According to r²SCAN, Al2InGaTe3Se (Immm) (remark: doubtful: the cell and its end members may not have kept one structure) has a mixing energy relative to In3GaTe3Se and Al3GaTe3Se in the Immm structure of 19.64 meV atom⁻¹.

At the WC level, orthorhombic ordered Al0.25In0.5Ga0.25Te0.75Se0.25 (Immm) (remark: doubtful: the cell and its end members may not have kept one structure) shows a mixing energy relative to In3GaTe3Se and Al3GaTe3Se in the Immm structure of 20.03 meV atom⁻¹.